Computed values

| Formula | Symmetry | System | Method | Work function φ [eV] |
|---|---|---|---|---|
| Mn2TiV3(PO4)6 | R3 | (01-12) surface, ending in half a plane of Mn over 2 O and 4 O | DFT-r2SCAN | 6.2 |
| rhombohedral MgCr3(SO4)6 | R3 | (10-11) facet, terminated by 2 O, with Mg, half a layer of O and S beneath | DFT-r2SCAN | 7.5 |
| monoclinic La6Ir2Te3Se | C2/m | (20-1) facet, terminated by half a layer of Te, with Te and 3 La beneath | r2SCAN+rVV10 | 4.5 |
| tetragonal W5Ge3 | I4/mcm | (101) facet, W-terminated, with Ge beneath | DFT-r2SCAN | 4.6 |
| tetragonal ScCu2 | I4/mmm | (110) facet, ScCu2-terminated, with ScCu2 beneath | DFT-r2SCAN | 3.9 |
| La2NiIrZn4 | Amm2 | (100) surface, ending in Zn over LaIr | DFT-r2SCAN | 3.8 |
| orthorhombic Sr2Ti2O5 | Imma | (011) facet, O-terminated, with Sr, TiO2, O, Sr and TiO2 beneath | DFT-r2SCAN | 2.2 |
| cubic Ru2CrGe | Fm-3m | (111) facet, Ge-terminated, with Ru beneath | DFT-r2SCAN | 5.0 |